{"formula": "gas-phase reaction InMe2(CH2SiMe3) → InMe2 + CH2SiMe3", "xc": "a collision-limit estimate on ωB97M(2)//PBE0-D3(BJ)", "remark": "not checked against measurements", "log10(k∞,max/s⁻¹) at 200 °C": -10.9, "log10(k∞,max/s⁻¹) at 300 °C": -5.5, "log10(k∞,max/s⁻¹) at 400 °C": -1.7}
{"formula": "OH/4H-SiC(0001) (1 OH on every top-layer Si)", "case": "Hf atom (in Cl3Hf; bonded to 3 Cl, and to 3 O of the surface) of the adsorbed product of the step O-H* + HfCl4 → O-HfCl3* + HCl, coverage 1.02 per nm²", "xc": "HSE06 ΔSCF on r2SCAN+rVV10 geometries", "remark": "its lab check passed, but had no case like this; an idealized termination; its calibration, in a metal, may not carry over; the product may have lower forms; less sure for a transition metal in a compound", "Hf 4f7/2 BE (vs. E_vac of the adsorbate-free surface, one-point calibration to experiment) [eV]": 21.80}
{"formula": "rocksalt YAs", "case": "r2SCAN structure", "xc": "HSE", "ballistic conductance per unit area across the (001) plane [×10¹⁵ S/m²]": 0.0572, "ballistic conductance per unit area across the (110) plane [×10¹⁵ S/m²]": 0.0584, "ballistic conductance per unit area across the (111) plane [×10¹⁵ S/m²]": 0.0592}
{"formula": "amorphous In-Ga-Zn-O (In:Ga:Zn = 2:1:3)", "case": "Ga atom (neighbours O at 1.89, 1.90, 2.02 and 2.02 Å; H at 1.68 Å; nearest metal Zn at 2.72 Å; 1.68 Å from the defect) at interstitial H (charge -1; as H on metal; nearest metals Ga at 1.7 Å, Zn at 2.0 Å, Zn at 2.4 Å, Zn at 2.8 Å and Zn at 3.2 Å)", "xc": "HSE06 ΔSCF on r2SCAN geometries", "remark": "not checked against measurements; a learned potential made the glass; usually not the lowest form at this charge; without the cell's charged background, about 0.2 eV higher per unit of positive charge", "EB(Ga 2p) − ⟨EB(Ga 2p, defect-free film)⟩ [eV]": -0.45}
{"formula": "ruthenium at the sigma-3 (110) CSL twist boundary of body-centred cubic Mo", "case": "one solute atom per 0.84 nm²", "xc": "r²SCAN", "remark": "only its sign was checked against measurements", "ΔW_sep per solute atom (Rice-Wang), solute at the most stable site of either fracture surface, negative for embrittlement [eV]": -0.19, "change in work of separation per unit area (solute at its most stable site on either fracture surface) [J m-2]": -0.04}
{"formula": "electron-impact dissociative attachment of SiF(NH₃) gas forming Si(NH₃) and F⁻", "xc": "CCSD(T)//ωB97X-D3(BJ)", "remark": "not checked against measurements", "0 K thermochemical threshold energy [eV]": 2.51}
{"formula": "complex of hydrogen with silicon-site phosphorus close to where SiO₂ meets (001)-oriented Si", "case": "3.7 Å into the Si from interface 1", "xc": "HSE", "remark": "one site in one model; this method missed its lab check", "+2/0 CTL with respect to the VBM of Si [eV]": 0.21}
{"formula": "clean C54-TiSi₂(001) slab", "case": "Cl atom (bonded to Hf, and to Ti of the surface; one of 3 alike) of intact adsorbed HfCl4, coverage 0.64 per nm²", "xc": "r2SCAN on r2SCAN+rVV10 geometries", "remark": "the thin slab distorts; the surface is metastable, as it has a lower form; partly dissociated, with a bond stretched by over 18%", "Bader atomic charge q(Cl) in the electronic ground state [e]": -0.69, "net Bader charge of the core-ionized chlorine atom, core-hole charge included [e]": -0.06, "gain in QTAIM electron population of the adsorbate due to the core hole (exaggerates the charge transfer)": 0.57, "peak-to-peak variation of the initial-state chlorine 2p3/2 shift among like atoms [eV]": 0.32}
{"formula": "the reaction Al(CH3)3* → Al(CH3)2* + CH3* on Rh(111) precovered with 7.0 CH3 per nm²", "case": "1.01 nm² cell", "xc": "harmonic transition-state theory on optB88-vdW//rev-vdW-DF2", "remark": "the same calculation in rev-vdW-DF2 missed its lab check on clean surfaces' barriers; the saddle has no imaginary mode on a rigid slab; the saddle is mainly another motion than the bond's breaking; may be too fast, as any rise to the separated fragments isn't counted", "log10 of the forward rate constant in s⁻¹ at 200 °C": 0.7, "log10 of the forward rate constant in s⁻¹ at 300 °C": 2.2, "log10 of the forward rate constant in s⁻¹ at 400 °C": 3.3, "decadic logarithm of the reactive sticking coefficient at 300 °C in the absence of blocking by the layer": -8.0}
{"formula": "amorphous In-Ga-Zn-O (In:Ga:Zn = 2:3:1)", "case": "In atom (bonded to 5 O and 1 H; to 6 O without the defect; 1.80 Å from the defect) at an O vacancy holding two H (charge 0; as two H on metals; the missing O was bonded to 2 In, 1 Ga and 1 Zn; nearest metals In at 1.8 Å, Ga at 2.1 Å, Zn at 2.4 Å, In at 2.4 Å and In at 3.4 Å)", "xc": "r²SCAN", "remark": "not checked against measurements; a learned potential made the glass; with the core hole its sign may differ", "In 1s BE shift (initial state only) vs. mean In BE of the defect-free film [eV]": 0.55, "In 1s binding energy shift in the initial-state approximation, relative to the same atom without the defect [eV]": 0.39}
{"formula": "aqueous cleavage of the Si-H bond of Si(SiH3)3-H (a cluster model of silicon) by HF with acetic acid", "case": "3 further explicit waters, etchant at 1 mol/L, its parts already together, direct path with no adduct", "xc": "B3LYP-D4/C-PCM", "remark": "this method missed its lab check", "free energy difference at 25 °C between the two points that fix the ωB97M-V barrier (upper minus lower) [kJ/mol]": 106.5}
{"formula": "LaNi₂Sn₂", "sg": "P4/nmm, #129", "case": "r2SCAN structure", "xc": "r2SCAN + spin-orbit coupling + Boltzmann transport with a constant mean free path", "remark": "the same calculation in r2SCAN missed its lab check", "ordinary Hall effect (OHE) coefficient in a weak a-axis magnetic field at 295 K (negative for electrons) [×10⁻¹⁰ m³/C]": 1.40, "ordinary Hall coefficient R0 in the low-field limit (T = 295 K, H ∥ c, negative for electrons) [×10⁻¹⁰ m³/C]": -0.411, "orientation-averaged normal Hall coefficient at 295 K (low field, negative for n-type conduction) [×10⁻¹⁰ m³/C]": 0.793}
{"formula": "isolated neutral Zr–Cs atom pair", "case": "lowest electronic state found, positive if the Cs end is positive", "xc": "scalar-relativistic r2SCAN", "net electric dipole at a pair distance of 1.4 Å [D]": -0.01, "net electric dipole at a pair distance of 1.5 Å [D]": -0.01, "net electric dipole at a pair distance of 1.6 Å [D]": 0.14, "net electric dipole at a pair distance of 1.8 Å [D]": 0.70, "net electric dipole at a pair distance of 2 Å [D]": 1.65, "net electric dipole at a pair distance of 2.2 Å [D]": 2.99}
{"formula": "ferroelectric orthorhombic HfO₂", "case": "interstitial H (Hᵢ), charge 0, spin 1/2, about C1 symmetry, nucleus: Hf with 7 O at 2.03 to 2.27 Å, 4.66 Å from the atom with the most spin", "xc": "DD-PBE0 on HSE06 geometries", "remark": "hardly checked against measurements for such a metal; this charge is never the stable one; the electron may be partly the host's own; the orbital term is left out, and may be large; the isotropic part lacks core polarization", "¹⁷⁷Hf Fermi contact hyperfine interaction [MHz]": 20.7, "dipolar ¹⁷⁷Hf hyperfine coupling constant T (A∥ = a_iso + 2T) [MHz]": 0.65}
{"formula": "clean Ru(0001)", "case": "HfCl4 adsorbed on a full inhibitor layer of butanethiol (bound by BuSH → C4H9S* + ½ H2; 5.7 per nm²), less one molecule per cell,, 1.57 nm² cell, gas at 10 Pa", "xc": "transition-state theory on rev-vdW-DF2//r2SCAN+rVV10", "remark": "not checked against measurements; with estimated vibrations", "log10 of the fractional coverage of physisorbed or chemisorbed intact molecules in equilibrium with the gas at 250 °C, not counting reactions": -9.9}
{"formula": "gas-phase oxidative addition MoHCp(CO)2 + SiH4 → MoH2(SiH3)Cp(CO)2", "xc": "ωB97X-D3(BJ)", "Mo partial charge in the first reactant (Hirshfeld scheme) [e]": 0.36, "length of the reacting Si–H bond in the second reactant [angstrom]": 1.48, "Mayer bond order of the reacting Si-H bond in the second reactant": 0.96, "Hirshfeld charge on Si in the second reactant [e]": 0.29}